- NRhZr3 (space group Cmcm), (110) surface plane, 12.5 Å film: r2SCAN surface energy 2.05 J m⁻²
- TaTi (space group Cmmm), (100) surface plane, 9.3 Å film: HSE06 (remark: doubtful: it includes the strain energy of another functional's geometry) surface energy 2.28 J m⁻²
- Co2Hf3NiSi3 (space group P3m1), (11-20) surface plane, 7.9 Å film: HSE06 (remark: doubtful: it includes the strain energy of another functional's geometry) surface energy 1.92 J m⁻²
- N6TaTi5 (space group C2/m), (010) surface plane, 9.0 Å film: SevenNet-l3i5 (machine-learned potential) surface energy 2.40 J m⁻²